Calculated properties

orthorhombic Zr₂Cr₂SiO₁₂ in #60; HSE06 hybrid DFT; calculated minimum direct band gap 3.22 eV